DFT results

- InF$_3$ (#221): TASK electron band mass 0.47 m_e
- NiFe$_2$ (#225): PBEsol net magnetization 2.11 μB/atom
- CsCl-type LaAg: revPBE+D3(BJ) computed electronic band gap 0.00 eV [experiment: band gap 0 eV (a metal, no gap)]
- rutile SnO2 (P42/mnm): GW (G0W0 from PBEsol) computed minimum direct band gap 2.568 eV [experiment: band gap 3.6 eV (rutile, direct, low temperature)]